Calculated properties

r2SCAN+rVV10 run on clean Ru(0001) surface, C atom (bonded to 3 H and C) of intact adsorbed EtSH, surface coverage 0.99 nm⁻² (remark: at best metastable, as a reacted form is lower) finished: bond length d(C-H) = 1.09 Å, bonded C–C distance = 1.51 Å, height z (z = 0 at the top heavy atom of the adsorbate-free surface) = 3.8 Å
r2SCAN+rVV10 run on OH-terminated α-cristobalite SiO2(101) bearing 4.9 single Si–OH groups per square nanometer, C atom (in C12H15HfS; bonded to 3 H and C; one of 2 alike) of the adsorbed product of the step O-Hf(MeCp)2(OMe)* + H2S → O-Hf(MeCp)2(SH)* + MeOH (earlier: Hf(MeCp)2Me(OMe) binds at O-H and loses Me as CH4), surface coverage 0.61 nm⁻² (remark: the product may have lower forms) finished: bond length d(C-H) = 1.09 Å, bonded C–C distance = 1.49 Å, height z (z = 0 at the top heavy atom of the adsorbate-free surface) = 1.8 Å
r2SCAN+rVV10 run on Si(100)-2×1 surface saturated with H–Si–Si–OH dimers, all oriented the same way within a row, C atom (in C3H7O; bonded to 3 H and C; one of 2 alike) of reacted acetone (turned into C3H7O (with H from the slab, on Si)), surface coverage 0.85 nm⁻² (remark: other products may be lower) finished: bond length d(C-H) = 1.09 Å, bonded C–C distance = 1.52 Å, height z (z = 0 at the top heavy atom of the adsorbate-free surface) = 1.1 Å
r2SCAN+rVV10 run on a-Al2O3 (7.2 F/nm²), C atom (in C2H6Ga; bonded to 3 H and Ga; one of 2 alike) of reacted GaMe3 (split into C2H6Ga (on F) and CH3 (on Al)), surface coverage 0.90 nm⁻² (remark: one small patch, and a learned potential made the glass; the surface is metastable, as it has a lower form; other products may be lower) finished: bond length d(C-H) = 1.09 Å, bond length d(C-Ga) = 1.92 Å, height z (z = 0 at the top heavy atom of the adsorbate-free surface) = 0.9 Å